Simulation summary

Formula; Symmetry; Functional; Mean atomic volume [A^3/atom]
Hf2ZrS; P-6m2; r2SCAN; 20.5
D023 titanium trialuminide; I4/mmm, no. 139; r2SCAN; 15.6
Ta₄NaO₆; P4/mmm, no. 123; r2SCAN+rVV10; 12.5
NbO2(ClO2); Cc; r2SCAN+rVV10; 14.2
potassium hexabromotitanate(IV); Fm3̄m, no. 225; r2SCAN+rVV10; 30.1
SnBa₃S₄; R3m, no. 160; r2SCAN; 32.1
PbCsPSe₄; Pnma, no. 62; r2SCAN+rVV10; 31.1
B8 barium monoxide; -; r2SCAN; 21.1
SnCs₂Br₂Cl₂; I4/mmm, no. 139; r2SCAN+rVV10; 38.7
ScNb3O6; Cm; r2SCAN; 12.3
Ag2BrCl; R-3m; vdW-DF-cx; 21.9
IrTeI; P21/m; r2SCAN+rVV10; 28.5